Simulation summary

1. BaSrMgTaO₆ [F4̄3m, cubic]: r2SCAN saturation magnetic polarisation J_s 0.087 T, electron spin polarisation at ε_F -98 %
2. Cs₃InPu₂Br₉ [C2/m, monoclinic]: r2SCAN+rVV10 saturation magnetic polarisation J_s 0.21 T, electron spin polarisation at ε_F 100 %
3. K(O₂)₄ [P1, triclinic]: r2SCAN+rVV10 saturation magnetic polarisation J_s 0.25 T
4. PdRhVS₄ [Imma, orthorhombic]: r2SCAN saturation magnetic polarisation J_s 0.15 T, electron spin polarisation at ε_F -4 %
5. Rb₈Ru₃O₈ [C2/m, monoclinic]: r2SCAN+rVV10 saturation magnetic polarisation J_s 0.052 T, electron spin polarisation at ε_F -100 %
6. LaVOTe₂ [C2/m, monoclinic]: r2SCAN saturation magnetic polarisation J_s 0.22 T, electron spin polarisation at ε_F 79 %
7. Sr₂Ni₁₆Al [R3m, rhombohedral]: r2SCAN saturation magnetic polarisation J_s 0.37 T, electron spin polarisation at ε_F -68 %
8. K₂U₂SnSe₆ [C2/m, monoclinic]: r2SCAN+rVV10 saturation magnetic polarisation J_s 0.13 T, electron spin polarisation at ε_F 100 %